Computed values

Within DFT-HSE06, technetium in an interstitial position in diamond cubic Si (lowest-energy configuration for each charge state) (remark: a charge isn't stable at this strain) is found to have a change in formation energy at +2% biaxial strain in the (001) plane in the most favourable orientation (charge -1, Fermi level at the valence band top) of -182 meV.